First-principles data

PBE0-D3(BJ) predicts that the gas-phase reaction La(OSiMe3)3 → La(OSiMe3)2 + OSiMe3 has a La-O distance to the leaving ligand in the reactant of 2.152 Å, a total Wiberg-Mayer bond order to the leaving ligand of 0.97, a relaxed force constant of the bond that breaks of 215 N/m, a Bader charge on the leaving ligand in the reactant of -0.72 e and an electronic dissociation energy to unrelaxed fragments of 535 kJ/mol. PBE0-D3(BJ) predicts that the gas-phase reaction LaCp2(OEt) → LaCp2 + OEt has a La-O distance to the leaving ligand in the reactant of 2.130 Å, a total Wiberg-Mayer bond order to the leaving ligand of 1.06, a relaxed force constant of the bond that breaks of 242 N/m, a Bader charge on the leaving ligand in the reactant of -0.70 e and an electronic dissociation energy to unrelaxed fragments of 470 kJ/mol. PBE0-D3(BJ) gives the gas-phase reaction La(OEt)3 → La(OEt)2 + OEt a La-O distance to the leaving ligand in the reactant of 2.146 Å, a total Wiberg-Mayer bond order to the leaving ligand of 0.99, a relaxed force constant of the bond that breaks of 228 N/m, a Bader charge on the leaving ligand in the reactant of -0.72 e and an electronic dissociation energy to unrelaxed fragments of 446 kJ/mol.